crystal  space group  theory  K_0 [GPa]
KNiIO6  P312  r2SCAN+U  63